zinc-blende GaN (space group F-43m), +2.4% biaxial strain in the (001) plane, other dimensions held | r2SCAN | average high-frequency dielectric constant 5.759 [measured: unstrained GaN (zinc blende, F-43m): electronic permittivity = 5.35 (single crystal, 300 K)]
Pt3Ag (space group #65), uniaxial [001] strain of -1.5% | PBE (remark: doubtful) | average electron speed at the Fermi level 4.713 10⁵ m/s
Sc4InBN6 (space group P3m1) | PBEsol | CBM effective mass 0.34 m_0
Sr2HfRuO6 (space group #87), uniaxial [110] strain of -2.4% | PBE | calculated electronic band gap 0.00 eV
KLiNb2O6 (space group R32) | PBEsol | lattice constant a 5.477 Å | c 13.75 Å | calculated density 4.574 g/cc | average nearest-neighbor distance ⟨d_NN⟩ 2.068 Å
Nb2O5 (niobium(V) oxide) (space group #139) | PBE (remark: doubtful: it includes the strain energy of another functional's geometry) | enthalpy of formation -2.60 eV atom⁻¹ [measured: Nb2O5 (phase not stated): formation enthalpy = -1900 kJ/mol (298 K)]
trirutile magnesium tantalate | WC (remark: doubtful: it includes the strain energy of another functional's geometry) | enthalpy of formation -2.92 eV atom⁻¹
Hf3V2N5 (space group Immm) | r2SCAN | calculated density 10.84 g/cc | average nearest-neighbor distance ⟨d_NN⟩ 2.199 Å | lattice constant a 3.139 Å | unit-cell parameter b 4.418 Å | c 15.63 Å | ⟨d_NN⟩ (Hf site, 6-fold coordination) 2.212 Å
sulvanite-type Cu3TaSe4 (space group P-43m), +1.6% uniaxial strain along [111] | LDA+U | directionally averaged hole effective mass (harmonic mean) 0.569 m_0 | energy relative to the unstrained structure 0.829 meV/atom | uniaxial stress σ (positive in tension) 0.794 GPa
InAl3O6 (space group R3), +0.8% biaxial strain in the (0001) plane | PBEsol | CBM effective mass 0.35 m_0
InSbSe3 (space group #160) | PBE+D3(BJ) | CBM effective mass 0.20 m_0
PbZnSSe (space group #156) | LDA | V/N 27.4 Å³/atom
aluminium phosphate tridymite (space group #186), +2.4% (0001) biaxial strain, out-of-plane dimension fixed | HSE06@PBE | calculated minimum direct energy gap 6.872 eV
alpha-cesium chloride (space group #221), biaxial ε_∥ = +0.75%, (110) plane | PBE | calculated density 3.724 g/cc | average nearest-neighbor distance ⟨d_NN⟩ 3.637 Å | shortest Cl nearest-neighbour distance 3.637 Å | longest center-to-vertex distance in the Cl coordination polyhedron 3.670 Å | out-of-plane strain normal to (110) -0.607 % [measured: unstrained CsCl (Pm-3m): density = 3.97 g/cm³ (288 to 298 K)]
rutile germania (space group #136), under 9 GPa pressure | r2SCAN | directionally averaged hole effective mass (harmonic mean) 1.264 m_0
CsLuHf2O6 (space group Amm2), at 1.5 GPa | revTPSS | directionally averaged hole effective mass (harmonic mean) 1.614 m_0